compound	symmetry	case	theory	remark	result
the reaction CH2N* → HCN* + H* on Cu(111)	-	-	harmonic transition-state theory on r2SCAN+rVV10//rev-vdW-DF2	the same calculation in rev-vdW-DF2 missed its lab check on barriers	log10(k1/s⁻¹), forward step, T = 200 °C 2.6; log10(k1/s⁻¹), forward step, T = 300 °C 4.6; log10(k1/s⁻¹), forward step, T = 400 °C 6.0; log10(k_rev/s⁻¹) at 300 °C, per site at unit coverages 7.6
an isolated pair of neutral Cl and Sc atoms	-	lowest electronic state found, relative to the separate atoms	scalar-relativistic r2SCAN	not checked against measurements	V(r = 0.15 Å) 12212.0 eV; V(r = 0.2 Å) 7015.5 eV; V(r = 0.25 Å) 4502.1 eV; V(r = 0.3 Å) 3026.0 eV; V(r = 0.35 Å) 2069.9 eV; V(r = 0.4 Å) 1465.9 eV
elementary step MoF₅* + Si* → MoF₄* + SiF* on Mo(110)	-	-	optB88-vdW//rev-vdW-DF2	the same calculation in rev-vdW-DF2 missed its lab check	energy barrier measured from the isolated adsorbed reactants 0.73 eV
Sb substitutional for Si at the C11b MoSi₂ (211) twin boundary	-	one solute per 0.85 nm² of boundary area	r²SCAN	not checked against measurements	change in ideal work of separation per segregant atom, Rice-Wang thermodynamic model, segregant at its most favourable site on either fracture surface (negative if embrittling) -2.02 eV; ΔW_sep per unit area with the solute on its preferred fracture surface, at the most stable site -0.38 J/m2; surface segregation energy from a substitutional site in bulk MoSi₂, solute at its most stable site on either fracture surface (negative if bound) -3.07 eV
N-substituted Si₃Ge (P-4m2, 6.25% of Ge atoms replaced, dopant density 7.5×10²⁰ cm⁻³)	-	ordered alloy, periodic array of neutral dopants, at the undoped r2SCAN lattice, site symmetry m, no spin-orbit coupling	LAK on r2SCAN geometries	not checked against measurements; another form is close in energy, and other methods may prefer it	dopant-induced shift ΔE of the lowest-lying sublevel of the minority-spin valence-band edge -0.135 eV; share of the valence-band-edge spectral weight in its lowest-energy split component (minority spin) 10 %; change in energy with doping of the next-to-lowest level split from the top of the valence band, for minority spin -0.087 eV; VBM spectral weight in the second lowest of its split levels (minority spin) 45 %; shift on doping of the third-lowest level into which the valence band edge splits (minority spin) 0.004 eV; spectral weight of the third-lowest level into which the valence band edge splits (minority spin) 33 %
RuAl(110) with 1.0 Cl per nm² on its terrace	-	etch step *AlCl + *Cl → AlCl2(g) (the Al is an adatom, and takes Cl from the terrace), 1.00 nm² slab cell	RPBE//r2SCAN+rVV10	not checked against measurements; a higher saddle may lie on the way; its electronic state is in doubt; r2SCAN+rVV10's magnetism here may be an artefact	ΔE‡ 0.59 eV; reverse barrier from the adsorbed products 0.47 eV
the reaction CH3CH(CH3)CH3* → CH3CH(CH2)CH3* + H* on Al-terminated Al3Ti(110)	-	-	optB88-vdW//rev-vdW-DF2	the same calculation in rev-vdW-DF2 missed its lab check	transition-state energy relative to the adsorbed reactant 1.74 eV; transition-state energy relative to the gas-phase reactant 1.32 eV
monoclinic HfO₂(1̄11) hydroxylated to 2.3 bridged and 2.3 terminal OH groups/nm²	-	surface Hf atom (bonded to 6 O, and to Cl of the adsorbate; 1.7 Å below the adsorbate-free surface's top heavy atom; one of 2 alike) beside the adsorbed product of the step O-H* + HfCl4 → O-HfCl3* + HCl, adsorbed at an areal density of 0.76/nm²	HSE06 ΔSCF on r2SCAN+rVV10 geometries	its lab check passed, but had no case like this; its calibration, in a metal, may not carry over; the product may have lower forms; less sure for a transition metal in a compound	Hf 4f7/2 BE (vs. E_vac of the adsorbate-free surface, one-point calibration to experiment) 21.46 eV
cubic Sc2O3	Ia-3	F on O's site, charge +1	r²SCAN	such values missed their lab check	O 1s XPS binding energy shift from the pristine host (initial-state approximation, one atom 4.3 Å away from the defect center) 0.36 eV
gaseous SiCl(NMe2)3	-	name: chlorotris(dimethylamino)silane	ωB97M-V without VV10//ωB97X-D3(BJ)	not checked against measurements	mean static electronic polarisability 20.6 Å³
isolated Ni⁰–Ag⁰ atom pair	-	lowest-energy electronic solution found, interaction potential in units of the bare nucleus–nucleus Coulomb energy	scalar-relativistic r2SCAN	not checked against measurements	V(r)/[Z₁Z₂e²/(4πε₀r)] at a separation of 1.3 Å 0.00234; V(r)/[Z₁Z₂e²/(4πε₀r)] at a separation of 1.4 Å 0.00155; V(r)/[Z₁Z₂e²/(4πε₀r)] at a separation of 1.5 Å 0.00100; V(r)/[Z₁Z₂e²/(4πε₀r)] at a separation of 1.6 Å 0.000612; V(r)/[Z₁Z₂e²/(4πε₀r)] at a separation of 1.8 Å 0.000148; V(r)/[Z₁Z₂e²/(4πε₀r)] at a separation of 2 Å -7.87e-05
bare Ru(0001) slab	-	reaction Ru(cymene)(chd) → Ru(cymene)* + chd* (Ru(cymene)(chd) = (1,3-cyclohexadiene)(p-cymene)ruthenium) at a full inhibitor layer of aniline (bound by aniline → C6H6N* + ½ H2; 1.9 per nm²), cell footprint 1.57 nm², gas pressure set to 10 Pa	transition-state theory on r2SCAN+rVV10	not checked against measurements; a spectator ligand has slipped on or left its metal; from a constrained structure, not a true saddle; with estimated vibrations	log10(A / s⁻¹) for the reaction from the adsorbed state at 250 °C 12.3; log10[k(250 °C)/s⁻¹] for the adsorbed precursor state reacting -8.2
α-Al2O3	R-3c	In on Al's site, charge -1, spin 1/2, about C3 symmetry, nucleus: O with 3 Al at 1.80 to 1.90 Å and 1 In at 2.10 Å, 2.1 Å from the atom with the most spin, mean of 3 alike	DD-PBE0 on HSE06 geometries	this charge is never the stable one	Fermi contact hyperfine coupling a_iso of ¹⁷O -152 MHz; ¹⁷O axial hyperfine parameter b with A∥ = a + 2b -16.4 MHz; Voronoi spin population of the atom 0.110 electrons
low-density amorphous InGaZnO₄ (5.24 g/cm³)	-	O atom (bonded to 3 Zn; 2.96 Å from the defect) at an O vacancy holding one H (charge +1; as H on metal; the missing O was bonded to 1 In, 1 Ga and 1 Zn; nearest metals Zn at 1.8 Å, In at 2.0 Å, Ga at 2.8 Å, Zn at 3.0 Å and Zn at 3.3 Å)	HSE06 on r2SCAN geometries	such values missed their lab check; a learned potential made the glass; the structure isn't a minimum in HSE06; the sign means little, as η is near 1	¹⁷O quadrupolar coupling constant C_Q 3.28 MHz
3C-SiC	F4̄3m	point defect Y(Si)	r²SCAN	the spin is unsure; this charge state isn't settled	on-site magnetic moment of Y in the +1 charge state, integrated over the PAW sphere 0.40 μ_B
bare W(110) slab	-	reaction Zr(NMe2)4 → C8H23N4Zr* + H* (by C-H scission; Zr(NMe2)4 = tetrakis(dimethylamido)zirconium) at a full inhibitor layer of bis(dimethylamino)dimethylsilane (bound by SiMe2(NMe2)2 → SiC4H12N* + C2H6N*; 1.3 per nm²), cell footprint 1.48 nm², gas pressure set to 10 Pa	transition-state theory on rev-vdW-DF2//r2SCAN+rVV10	not checked against measurements; assumes that the H is carried off; other bonds change too; with estimated vibrations	log₁₀ of the net reaction rate per surface site (s⁻¹) at 150 °C, side reactions ignored -16.8; log₁₀ of the net reaction rate per surface site (s⁻¹) at 250 °C, side reactions ignored -15.0; log₁₀ of the net reaction rate per surface site (s⁻¹) at 350 °C, side reactions ignored -13.7
gas-phase ligand exchange MoCp(CO)2(NO) + AlCl3 → MoCl(CO)2(NO) + AlCpCl2	-	-	transition-state theory with Eckart tunneling on ωB97M-V//ωB97X-D3(BJ)	not checked against measurements; in ωB97M-V at 300 °C it's limited by the products' separation, so only an upper bound	log10 k at 100 °C (high-pressure limit, k in cm³ molecule⁻¹ s⁻¹) -29.9; log10 k at 200 °C (high-pressure limit, k in cm³ molecule⁻¹ s⁻¹) -25.3; log10 k at 300 °C (high-pressure limit, k in cm³ molecule⁻¹ s⁻¹) -22.3; log10 k at 400 °C (high-pressure limit, k in cm³ molecule⁻¹ s⁻¹) -20.1
RhO(CH₂CHCHCH₂)* on Rh(111)	-	-	optB88-vdW//rev-vdW-DF2	the same calculation in rev-vdW-DF2 missed its lab check	formation energy relative to Rh(s), CH₄(g), H₂O(g) and H₂(g) 4.13 eV
Si	-	nearest-neighbor B(Si)–V(Si) pair, charge -1, spin 1, about C3v symmetry, nucleus: Si with 4 Si at 2.36 to 2.37 Å, 2.37 Å from the atom with the most spin, mean of 6 alike	DD-PBE0 on HSE06 geometries	the isotropic part lacks core polarization	²⁹Si isotropic hyperfine coupling constant -10.2 MHz; silicon-29 dipolar hyperfine coupling constant (A∥ − A_iso)/2 -2.24 MHz
SiClOC(CH₃)(CHC(CH₃)(O))(a) → acac(a) + SiCl(a) on CoSi₂ (110) with Co/Si termination	-	acac: acetylacetonate	harmonic transition-state theory on RPBE//rev-vdW-DF2	-	log10(k1/s⁻¹), forward step, T = 200 °C 4.5; log10(k1/s⁻¹), forward step, T = 300 °C 6.0; log10(k1/s⁻¹), forward step, T = 400 °C 7.0; log10(k_rev/s⁻¹) at 300 °C, per site at unit coverages 2.5
Al	-	nearest-neighbor Sn(Al)–V(Al) pair, minimum-energy geometry along the jump path	RPBE	the same calculation in PBEsol missed its lab check	minimum principal component of the elastic dipole tensor (positive = expansive) 1.6 eV; intermediate eigenvalue of the elastic dipole tensor (positive for lattice expansion) 3.7 eV; largest principal value of the elastic dipole tensor (positive for lattice expansion) 3.8 eV
alpha-quartz SiO2	P3221	Hf on Si's site next to a vacancy of O, net spin 0 μB at charge +2 and 1 μB at charge +1, in a metastable form at charge +1	DD-r2SCAN	it has rearranged away from the named sites; one charge is never the lowest (negative U); an unsure charge correction; such values missed their lab check	lattice relaxation energy in charge state +2, starting from the relaxed structure of charge state +1 1.49 eV; lattice relaxation energy in charge state +1, starting from the relaxed structure of charge state +2 2.40 eV
the gas-phase dissociation SeOCl → SeCl + O	-	-	ωB97M-V//ωB97X-D3(BJ)	not checked against measurements	bond dissociation energy D_0 3.84 eV
perovskite CaTiO₃ with 2 substitutional Sc_Ti and 1 V_O in 8 formula units	-	zero-stress geometry in P1, lowest-energy atomic arrangement found, axes chosen so that apc ≤ bpc ≤ cpc	GGA-PBEsol	the same calculation in PBEsol on the r2SCAN+rVV10 structure missed its lab check	optical dielectric constant along the a axis 5.33; bb component of the electronic dielectric tensor 5.34; clamped-ion dielectric constant in the c direction 5.08
polar orthorhombic (Pca21) ZrO2 with Ca on 3.12% of the cation sites and compensating vacancies on 1.56% of the O sites	-	clamped to the polar phase's (001) plane at -1% biaxial strain, in its own lowest orientation, one quasi-random Zr31CaO63 cell	HSE06 on r2SCAN+rVV10 geometries	not checked against measurements	ΔE_HOMO relative to the polar Pca2_1 film, aligned at the anions 0.00 eV; lowest unoccupied level relative to that of the polar Pca21 film, aligned at the anions 0.00 eV
Ta at the Ru/TiN coincidence phase boundary, (0001) plane of Ru against the Ti-terminated (111) plane of TiN	-	one solute per 1.01 nm² of interface, lattice-matched at 16:13 surface cells with a 13.9° twist, mismatch strain of 0.3% and 0.3% taken up by TiN	GGA-PBEsol	not checked against measurements; an idealized interface, with no sites tried inside the TiN	minimum segregation energy over all sites, relative to a substitutional site in bulk Ru (negative if bound) -0.19 eV
amorphous In-Ga-Zn oxide (In:Ga:Zn = 4:2:3)	-	Zn atom (bonded to 5 O at 1.92 to 2.38 Å), defect-free, quenched sample 6	r²SCAN	such values missed their lab check; a learned potential made the glass	electric quadrupole interaction constant C_Q(⁶⁷Zn) -13.4 MHz; asymmetry ηQ of the quadrupole coupling tensor 0.61
(101̄4) CoCl₂	-	reaction Co* + 2 Cl* + en(g) → Co vacancy + CoCl2(en)(g) (en = ethylenediamine) at a top Co atom (originally bonded to 5 Cl), 1.49 nm² slab cell	ωB97M-V//r2SCAN+rVV10	not checked against measurements	overall reaction energy per atom removed 0.98 eV
TaBr* + H* → Ta* + HBr* on Al₃Ta (110), Al-terminated surface	-	-	harmonic transition-state theory on RPBE//rev-vdW-DF2	-	log10(k_rev/s⁻¹) at 300 °C, per site at unit coverages 12.6
gas-phase reaction AlH2Ph → AlH2 + Ph	-	-	a collision-limit estimate on PBE0-D3(BJ)	not checked against measurements	upper bound on log10(k∞/s⁻¹) at 200 °C -22.7; upper bound on log10(k∞/s⁻¹) at 300 °C -15.6; upper bound on log10(k∞/s⁻¹) at 400 °C -10.6
wurtzite AlN	P63mc	Si on Al's site	DD-RSH-CAM	this method missed its lab check	q_max (stable charge states) 1 e; lowest stable net charge -1 e
anatase TiO₂	I4₁/amd	point defect Cu(Ti), charge -1, spin 1, about D2d symmetry, nucleus: Ti with 6 O at 1.87 to 1.98 Å, 3.74 Å from the atom with the most spin, mean of 4 alike	r2SCAN on HSE06 geometries	hardly checked against measurements for such a metal; in a test radical the isotropic part was over 25% off the all-electron value	isotropic HFCC of titanium-47 -2.23 MHz; dipolar hyperfine constant T for ⁴⁷Ti (A∥ = a_iso + 2T) -0.50 MHz